Computed values

Calculations on the gas-phase dipolar dissociation e⁻ + B(NH2) → B⁺ + NH2⁻ + e⁻ with CCSD(T)//ωB97X-D3(BJ) (remark: not checked against measurements) yield a thermochemical threshold energy at 0 K of 13.01 eV.

Calculations on dissociative electron attachment to gas-phase Mo(C2H4)(CO) producing Mo(CO)⁻ and C2H4 with CCSD(T)//ωB97X-D3(BJ) (remark: not checked against measurements; a ground state's spin is unsure) yield a thermochemical threshold energy at 0 K of 0.51 eV.

With ωB97M-V//ωB97X-D3(BJ), we obtain for Cl-atom loss on electron ionization of gaseous GaCl2(NH3) (products: GaCl(NH3)⁺ + Cl + 2 e⁻) (remark: not checked against measurements) a thermochemical threshold energy at 0 K of 10.65 eV.

Calculations on the gas-phase dissociative electron attachment e⁻ + B(SiMe3)Cl2 → BCl2 + SiMe3⁻ with ωB97M-V//ωB97X-D3(BJ) (remark: not checked against measurements) yield a thermochemical threshold energy at 0 K of 3.03 eV.

With r2SCAN-D4//ωB97X-D3(BJ), we obtain for electron-impact cracking of IrH(PF3)4 gas to IrH(PF3)3⁺ + PF3 + 2e⁻ (remark: not checked against measurements) a thermochemical threshold energy at 0 K of 10.30 eV.

With PBE0-D3(BJ)//ωB97X-D3(BJ), we obtain for the gas-phase dissociative ionization e⁻ + GaHMe2 → GaHMe⁺ + CH3 + 2 e⁻ (remark: not checked against measurements) a thermochemical threshold energy at 0 K of 9.57 eV.

Calculations on the gas-phase ion-pair formation e⁻ + IrOF3 → IrF3⁺ + O⁻ + e⁻ with B2GP-PLYP-D3(BJ)//ωB97X-D3(BJ) (remark: not checked against measurements; includes a large, rough spin-orbit shift; a ground state's spin is unsure) yield a thermochemical threshold energy at 0 K of 13.73 eV.

Calculations on the gas-phase dissociative ionization e⁻ + InMe2(OMe) → InMe2 + OCH3⁺ (rearranged) + 2 e⁻ with ωB97M-V//ωB97X-D3(BJ) (remark: not checked against measurements) yield a thermochemical threshold energy at 0 K of 10.52 eV.

With B2GP-PLYP-D3(BJ)//ωB97X-D3(BJ), we obtain for the gas-phase dissociative ionization e⁻ + SeOF2 → SeOF + F⁺ + 2 e⁻ (remark: not checked against measurements) a thermochemical threshold energy at 0 K of 21.03 eV.

Calculations on the F⁻ + SO⁺ ion-pair channel of gas-phase SOF under electron impact with r2SCAN-D4//ωB97X-D3(BJ) (remark: not checked against measurements) yield a thermochemical threshold energy at 0 K of 10.97 eV.

Calculations on dissociative electron attachment to gas-phase CrO2Cl(NH2) producing CrO2Cl⁻ and NH2 with CCSD(T)//ωB97X-D3(BJ) (remark: not checked against measurements; some of this molecule's thresholds have a large triples correction) yield a thermochemical threshold energy at 0 K of -0.02 eV.

Calculations on the Cl⁻ + SnF⁺ ion-pair channel of gas-phase SnFCl under electron impact with ωB97M-V//ωB97X-D3(BJ) (remark: not checked against measurements) yield a thermochemical threshold energy at 0 K of 7.68 eV.

Calculations on the gas-phase dissociative electron attachment e⁻ + C2F5CH2OH → CF3CF2CH2 + OH⁻ (parent molecule: 2,2,3,3,3-pentafluoro-1-propanol) with B2GP-PLYP-D3(BJ)//ωB97X-D3(BJ) (remark: not checked against measurements) yield a thermochemical threshold energy at 0 K of 2.15 eV.

Calculations on the gas-phase dissociative electron attachment e⁻ + SnCl(NMe2) → SnCl⁻ + NMe2 with B2GP-PLYP-D3(BJ)//ωB97X-D3(BJ) (remark: not checked against measurements) yield a thermochemical threshold energy at 0 K of 1.57 eV.

With ωB97M-V//ωB97X-D3(BJ), we obtain for gas-phase negative ion formation via e⁻ + WF2(NH2) → WF(NH2)⁻ + F (remark: not checked against measurements; a ground state's spin is unsure) a thermochemical threshold energy at 0 K of 4.90 eV.

With CCSD(T)//ωB97X-D3(BJ), we obtain for the gas-phase dissociative electron attachment e⁻ + GeEt2 → GeEt + C2H5⁻ (remark: not checked against measurements) a thermochemical threshold energy at 0 K of 2.81 eV.